Calculated properties

* Ru3IrGa4 in Im-3m: r²SCAN theoretical density 11.84 g/cm³, mean distance to the closest neighbouring atom 2.603 Å, cell parameter a 6.010 Å, mean separation ⟨d⟩ between iridium and its 8 closest neighbors 2.603 Å, mean separation ⟨d⟩ between ruthenium and its 8 closest neighbors 2.603 Å
* Ti3GeO8 in Pmmm, #47: BEEF-vdW average volume per atom 10.6 Å^3/atom
* AgNbWAl9 in Fmm2, #42: GGA-PBEsol theoretical density 5.549 g/cm³, mean distance to the closest neighbouring atom 2.707 Å, cell parameter a 5.493 Å, b lattice parameter 8.322 Å, lattice constant c 16.43 Å, average distance from the Ag site to its 12 nearest neighbors 2.820 Å
* Hf3Se5Te in P3m1, #156: vdW-DF-cx (remark: doubtful: it includes the strain energy of another functional's geometry) formation energy per atom -1.30 eV per atom
* NiW3B4 in Cm, +3.6% shear strain between [100] and [010]: HISS average DOS within approximately ±0.2 eV of the Fermi level 0.217 states/eV per atom, E_strained − E_unstrained 9.350 meV/atom, stress in shear 8.460 GPa
* Mg2Zn3Se4Te in R3m, #160, -1.2% uniaxial strain along [1-100]: r²SCAN E_strained − E_unstrained 0.721 meV/atom, uniaxial stress (tension positive) -0.754 GPa
* Cd3WN4 in I-42m, #121: HSE calculated minimum direct energy gap 2.863 eV
* Fr2Li2ZnCuPo4 in C222, #21: HSE calculated VBM–CBM gap 0.00 eV